CoPbH₃ (Cmcm, #63), at 4 GPa | r²SCAN+rVV10 | mean density of states in a window of roughly ±0.2 eV centred on EF 0.386 states/eV per atom
GeHfO4 (P63mc), P3m1 order with 100% unlike pairs | PBE | computed band gap 4.85 eV
Mg₂CdPAs (P3m1, #156), -1.2% biaxial strain in the (0001) plane | PBE | a-axis length 4.195 angstrom | lattice parameter c 6.853 angstrom | crystallographic density Dx 4.245 g/cc | average distance from each atom to its closest neighbor 2.665 angstrom | shortest Cd–neighbor distance in the first coordination shell 2.667 angstrom | maximum distance from Cd to its first-shell neighbors 2.709 angstrom
Mo₃Cr₃Ga₂ (R32, #155) | PET-OMat-S (machine-learned potential) | enthalpy of formation -0.02 eV/atom
Zn2SSe (P-4m2) | AM05 | mean atomic volume 20.7 Å³ per atom
Sn₂SeTe₃ (P3m1, #156) | PBE+D3(BJ) | enthalpy of formation -0.10 eV/atom
Ca₃BeF₈ (Cmmm, #65) | AM05 | enthalpy of formation -3.57 eV/atom
PdS₂ (palladium disulfide), freestanding sheet | PBEsol | ionization potential 5.57 eV